Simulation summary

At the r2SCAN level, a sodium atom occupying a silicon lattice site in Rh1 Si1 (space group Pnma) (chemical potentials bounded by the elemental phases or spontaneous vacancy formation, competing compounds not considered) (remark: not checked against measurements) shows a solution energy (Rh-rich, Na from bulk Na) of 1.57 eV and a solution energy (Si-rich, Na from bulk Na) of 3.27 eV.

According to rev-vdW-DF2, the reaction Ti(HCl)(NH2)CpCl* → Ti(NH2)CpCl* + HCl* on N/Ti-terminated TiN(100) (remark: close to its periodic image, so may depend on the cell's size; a reactant or product has no intact minimum) has a Ti-Cl distance in the transition state (breaking bond) of 3.68 Å, a magnitude of the transition state's imaginary frequency (rigid slab) of 43 cm-1, a net Bader charge on the adsorbate in the transition state of -0.56 e and a zero-point correction to the forward barrier of 0.03 eV.

According to r2SCAN, Cl on O's site next to a vacancy of O in monoclinic ZrO2 (space group P21/c) (charge -1, on the O site with 3 Zr at 2.05 to 2.16 Å, atom: Zr with 5 O at 2.13 to 2.34 Å and 1 Cl at 2.43 Å, 2.1 Å from the defect) has a Bader charge of Zr (ground state) of 1.85 e and a change in the Bader charge of Zr (from the perfect crystal) of -0.81 e.

At the r2SCAN ΔSCF on r2SCAN+rVV10 geometries level, a surface Co atom (bonded to 7 Si, and to I and Ti of the adsorbate; 0.4 Å below the adsorbate-free surface's top heavy atom; one of 2 alike) beside reacted TiI4 (split into I3Ti (on Co and Si) and I (on Co and Si)) on bare CoSi2(111), ending in a Si-Co-Si trilayer (coverage 0.91 per nm²) (remark: its lab check passed, but had no case like this; other products may be lower) shows a core-level Co 2p3/2 binding-energy shift (relative to the substrate's own line) of -0.11 eV, an initial-state part of the Co 2p3/2 shift (relative to the substrate's own line) of 0.11 eV and a final-state (screening) part of the Co 2p3/2 shift (relative to the substrate's own line) of -0.22 eV.